DFT results

Calculations on ordered ScCu2Al2.5Ga0.5 [Cmmm] with mBEEF (remark: doubtful: it includes the strain energy of another functional's geometry) yield an energy of formation of -0.41 eV per atom.

Calculations on a 2D sheet of Cl2 Nb1 Se2 [P-1] (layer count 2) with HSE06+D3 yield a calculated smallest direct gap of 2.074 eV.

With r²SCAN+D3(BJ)-ATM, we obtain for a neutral Au antisite on the Hf site in Au1 Hf3 N1 [Pm-3m] (pure-element reservoirs, 40-atom supercell) a defect formation energy of 2.56 eV.

Calculations on Au1 Cl4 K5(0 1 0) surface [C2/m] (8.9 Å thin film) with PET-OMat-S (machine-learned potential) yield a surface energy of 0.22 J/m².

With DFT (r2SCAN), we obtain for P at the Te position in ordered ScTe0.5Se0.5 [R3m] (1/7 substitution) a lattice constant a of 3.883 Å, a lattice constant c of 20.50 Å, a mean distance from the doped site to its 6 nearest neighbours of 2.739 Å and a change in volume per atom of -1.603 %.

With DFT-PBEsol, we obtain for Ba1 La2 Mg3(1 1 0) surface [P4/mmm] (11.3 Å thin film) a density of states within about 0.2 eV of the Fermi level of 1.169 states/eV per atom.

Calculations on Cs1 Sb1 Sn1(11-20) surface [P6_3mc] (9.0 Å thin film) with DFT-PBEsol yield a surface energy of 0.36 J/m².

Calculations on P at the N position (site 3 of 3) in Hf1 N6 Ta5 [P-3m1] (1/24 substitution) with mBEEF (remark: doubtful: it includes the strain energy of another functional's geometry) yield a substitution energy of 2.30 eV.

With DFT (r2SCAN), we obtain for La2Ir2RhHg [C2/m] a mean distance from Rh to its 12 nearest neighbours of 3.016 Å and a mean distance from Ir to its 12 nearest neighbours of 3.015 Å.

Calculations on Ta at the Ge position in iron digermanide (FeGe2) [I4/mcm] (1/16 substitution) with PBEsol+DMFT yield a largest lasting moment of a d shell in the paramagnet of 1.049 μB and a largest instantaneous moment of a d shell of 1.949 μB.

With DFT-PBEsol, we obtain for Li2 Na1 Sb1(1 1 0) surface [Fm-3m] (12.0 Å thin film) a surface energy of 0.56 J/m².

With LAK, we obtain for As2 Fr2 Sb1 [C2/m] a hole mass (harmonic mean over directions) of 0.596 m_e.

Calculations on Al at the C position (site 1 of 2) in C1 Si6 [R3m] (1/8 substitution) with DFT (r2SCAN) yield a density of states within about 0.4 eV of the Fermi level of 0.120 states/eV per atom.

Calculations on the (001) surface of BaSr2Pd [Cmcm] (20.7 Å film) with HSE12s yield a calculated band gap of 0.00 eV.

With r²SCAN+rVV10+SOC, we obtain for Co2 La6 N1(1 1 0) surface [C2/m] (3.7 Å thin film) a calculated band gap of 0.00 eV.

With r²SCAN-L, we obtain for a 2D sheet of S4 Sc1 Ta1 [P2/m] (layer count 1) a calculated band gap of 0.38 eV.

Calculations on Mg2Zn3O5 [C2] with DFT (r2SCAN) yield an energy of formation of -2.11 eV per atom.

Calculations on a 2D sheet of Si1 Te1 V1 [P4/nmm] (layer count 3) with r²SCAN+D3(BJ) yield a density of states within about 0.2 eV of the Fermi level of 0.563 states/eV per atom.

With vdW-DF2, we obtain for Cr3 Mo2 V4 [Cm] a density of states within about 0.4 eV of the Fermi level of 0.885 states/eV per atom and an energy of mixing from V4Mo5 and V4Cr5 in the C2/m structure of 26.65 meV/atom.

Calculations on Si at the P position (next to 3 B and 1 Ga) in B2 Ga1 P2 Sb1 [P3m1] (1/8 substitution) with PET-OMat-S (machine-learned potential) yield a substitution energy of 0.19 eV.

Calculations on Ca5 Sr1 Zn6 [Cmmm] with BEEF-vdW (remark: doubtful: it includes the strain energy of another functional's geometry) yield an energy of formation of -0.25 eV per atom.

Calculations on the (0 0 1) facet of strontium molybdate (SrMoO4) [P2_1/c] (3.5 Å thin film) with hybrid DFT (HSE06) yield a calculated smallest direct gap of 6.010 eV.

With DFT (r2SCAN), we obtain for ordered Hf0.5Ti1.5BiP(11-20) surface [P3m1] (7.3 Å thin film) a surface energy of 1.44 J/m².

Calculations on Sb at the Sn position (6-fold site) in La1 Ru1 Sn3 [I4mm] (1/15 substitution) with DFT-PBEsol yield a density of states within about 0.4 eV of the Fermi level of 0.431 states/eV per atom.